{"formula": "Ta(110)/Ca-ended CaTiO3(010) interface", "xc": "r²SCAN+rVV10", "remark": "this method failed a lab check: a work of adhesion's change between two substrates", "work of separation [J/m²]": 1.67, "work of adhesion (at most twice the metal's surface energy) [J/m²]": 1.67, "contact angle [degrees]": 115}
{"formula": "tetragonal FeNi(100) on orthorhombic Si2CN4(100)", "xc": "r²SCAN+rVV10", "remark": "this method failed a lab check: work of separation", "work of separation [J/m²]": 1.88}
{"formula": "Au(001)/B-ended NbB2(0001) interface", "xc": "r²SCAN+rVV10", "work of separation [J/m²]": 2.51, "work of adhesion (at most twice the metal's surface energy) [J/m²]": 2.51, "spacing [Å]": 2.04}
{"formula": "Pd(001)/LiTaO3(10−10) interface", "xc": "r²SCAN+rVV10", "remark": "this method failed a lab check: a work of adhesion's change between two substrates", "work of separation [J/m²]": 1.17, "work of adhesion (at most twice the metal's surface energy) [J/m²]": 1.17, "contact angle [degrees]": 116}
{"formula": "Pca21 HfO2(100) on P63mc CdS(11-20)", "xc": "r²SCAN+rVV10", "work of separation [J/m²]": 0.51, "shortest distance across [Å]": 2.27, "interface dipole [eV]": -0.52}
{"formula": "CuZn(110) on Sr-ended SrHfO3(010) (orthorhombic perovskite structure)", "xc": "r²SCAN+rVV10", "remark": "this method failed a lab check: a work of adhesion's change between two substrates", "work of separation [J/m²]": 0.77, "work of adhesion (at most twice the metal's surface energy) [J/m²]": 0.77, "contact angle [degrees]": 122}
{"formula": "cubic YP(100) on cubic MnSe(100)", "xc": "r²SCAN+rVV10", "remark": "this method failed a lab check: work of separation", "work of separation [J/m²]": 1.42}
{"formula": "Fm-3m K2S(111) on Pnma PbCl2(001)", "xc": "r²SCAN+rVV10", "work of separation [J/m²]": 0.42, "shortest distance across [Å]": 2.63, "interface dipole [eV]": -1.76}
{"formula": "tetragonal AlGaAs2(100) [zincblende (110)] on orthorhombic antiperovskite Sr3SiO(100)", "xc": "r²SCAN+rVV10", "work of separation [J/m²]": 0.87, "shortest distance across [Å]": 2.51, "interface dipole [eV]": 2.14}
{"formula": "bcc Nb(100) on monoclinic TaON(11-1)", "xc": "r²SCAN+rVV10", "remark": "this method failed a lab check: work of separation", "work of separation [J/m²]": 3.21}
{"formula": "orthorhombic CaTiO3(001) on cubic GaAs(110)", "xc": "r²SCAN+rVV10", "work of separation [J/m²]": 1.24, "shortest distance across [Å]": 1.97, "interface dipole [eV]": -1.74}
{"formula": "Nb(110)/TiSi-ended Ti5Si3(0001) interface", "xc": "r²SCAN+rVV10", "work of separation [J/m²]": 4.02, "work of adhesion (at most twice the metal's surface energy) [J/m²]": 4.02, "contact angle [degrees]": 52, "spacing [Å]": 1.91}
{"formula": "tetragonal NbPd3(112) on orthorhombic BiVO4(010)", "xc": "r²SCAN+rVV10", "remark": "this method failed a lab check: work of separation", "work of separation [J/m²]": 1.70}
{"formula": "WC-type MoP(10-11) on half-Heusler NbFeSb(110)", "xc": "r²SCAN+rVV10", "remark": "this method failed a lab check: work of separation", "work of separation [J/m²]": 3.29}
{"formula": "β′-NbRu(101) on zinc-blende ZnTe(100)", "xc": "r²SCAN+rVV10", "remark": "this method failed a lab check: work of separation", "work of separation [J/m²]": 1.76}
{"formula": "Cu(001) on PtCoO2(01−12) (delafossite structure)", "xc": "r²SCAN+rVV10", "remark": "this method failed its lab check", "work of separation [J/m²]": 2.53, "work of adhesion (at most twice the metal's surface energy) [J/m²]": 2.53, "contact angle [degrees]": 75}
{"formula": "Cr(110)/Ta2C(01−12) interface", "xc": "r²SCAN+rVV10", "work of separation [J/m²]": 4.01, "work of adhesion (at most twice the metal's surface energy) [J/m²]": 4.01, "contact angle [degrees]": 74, "spacing [Å]": 2.01}
{"formula": "orthorhombic RuB2(110) on ε-Cu15Si4(110)", "xc": "r²SCAN+rVV10", "work of separation [J/m²]": 3.23, "shortest distance across [Å]": 2.05, "contact potential [eV]": 0.99}
{"formula": "hexagonal MoS2(0001) on hexagonal Na3As(0001)", "xc": "r²SCAN+rVV10", "work of separation [J/m²]": 0.53, "shortest distance across [Å]": 2.88, "interface dipole [eV]": 2.27}
{"formula": "Cu(001)/Hf-ended SrHfO3(010) interface", "xc": "r²SCAN+rVV10", "remark": "this method failed a lab check: a work of adhesion's change between two substrates", "work of separation [J/m²]": 1.29, "work of adhesion (at most twice the metal's surface energy) [J/m²]": 1.29, "contact angle [degrees]": 111}
{"formula": "Zn(0001) on N-ended Ta2N(−12−11) (ε-Fe2N structure)", "xc": "r²SCAN+rVV10", "work of separation [J/m²]": 2.12, "contact angle [degrees]": 0, "spacing [Å]": 1.44}
{"formula": "rhombohedral NaHF2(11-20) on cubic BaO(100)", "xc": "r²SCAN+rVV10", "work of separation [J/m²]": 0.40, "shortest distance across [Å]": 2.33, "interface dipole [eV]": 0.05}
{"formula": "cubic TbHg(110) on tetragonal YPO4(110)", "xc": "r²SCAN+rVV10", "remark": "this method failed a lab check: work of separation", "work of separation [J/m²]": 1.09}
{"formula": "hexagonal Nb4AlC3(0001) on orthorhombic BaZnOS(010)", "xc": "r²SCAN+rVV10", "remark": "this method failed a lab check: work of separation", "work of separation [J/m²]": 1.59}